Calculated properties

According to MS-B86bl, ZrSc2Al9 (space group P-3m1, No. 164) has a volume per atom of 17.4 Å^3/atom.
At the LDA+U level, Cu3VO3Te (space group R3m, No. 160) shows a volume per atom of 16.1 Å^3/atom.